{"compound": "OSG network (SiCOH) of composition Si₃₀C₁₀O₅₅H₃₀ with a third as many CH3 groups as silicon atoms", "system": "reaction Si-O + H2S → Si-SH + H-O of one molecule with one Si-O bond, at a typical Si–O–Si linkage of 145°, breaking bond 1.6 Å, target Si bonded to 4 O, leaving O to 2 Si", "method": "r2SCAN on r2SCAN+rVV10 geometries", "remark": "barely checked against measurements; the glass is a bond-switching model; probably about 0.2 eV too low, to judge by coupled cluster on molecules", "transition-state energy relative to the gas-phase molecule and pristine glass [eV]": 2.78, "activation barrier ΔE‡ referenced to the molecule's most stable precursor state at the bond [eV]": 2.86}
{"compound": "reduced-density amorphous SiO₂", "system": "reaction Si-O + NH3 → Si-NH2 + H-O of one molecule with one Si-O bond, at a typical Si–O–Si linkage of 127°, breaking bond 1.63 Å, target Si bonded to 4 O, leaving O to 2 Si", "method": "r2SCAN+rVV10", "remark": "barely checked against measurements; the glass is a bond-switching model; probably about 0.2 eV too low, to judge by coupled cluster on molecules", "transition-state energy relative to the gas-phase molecule and pristine glass [eV]": 1.92}
{"compound": "glassy La₂O₃", "system": "reaction La-O + NH3 → La-NH2 + H-O of one molecule with one La-O bond, reaction at one typical 2.34 Å bond, where the attacked La has 7 O ligands and the departing O binds 4 La at 96°, 102° and 102° to that bond", "method": "PBE0-D3(BJ) on r2SCAN+rVV10 geometries", "remark": "barely checked against measurements; a learned potential made the glass; other bonds change too; probably about 0.2 eV too low, to judge by coupled cluster on molecules; the search is unsure in glasses with a metal; the attacked bond doesn't fully break; a higher saddle may lie on the way", "transition-state energy relative to the gas-phase molecule and pristine glass [eV]": 1.17}
{"compound": "glassy ZnSnO₃", "system": "reaction Sn-O + NH3 → Sn-NH2 + H-O of one molecule with one Sn-O bond, attack at Sn in 6-fold O coordination, breaking a typical 2.06 Å bond to O, which has 2 Zn and 2 Sn nearest neighbors and bond angles of 91°, 98° and 104° with that bond", "method": "r2SCAN on r2SCAN+rVV10 geometries", "remark": "barely checked against measurements; a learned potential made the glass; other bonds change too; probably about 0.2 eV too low, to judge by coupled cluster on molecules; the search is unsure in glasses with a metal; the attacked bond doesn't fully break; includes a lasting rearrangement of the glass", "transition-state energy relative to the gas-phase molecule and pristine glass [eV]": 2.39}